First-principles data

monoclinic Pd8ZnIn2 (space group C2/m, no. 12) / PET-OMat-S (machine-learned potential) / atomic volume: 16.1 A^3/atom